crystal; case; method; electron band mass [m₀]; lab value
anatase (titanium dioxide); at 9 GPa; WC; 0.51; TiO2 (anatase, I41/amd) at ambient pressure: electron mass 1 m_e (single crystal)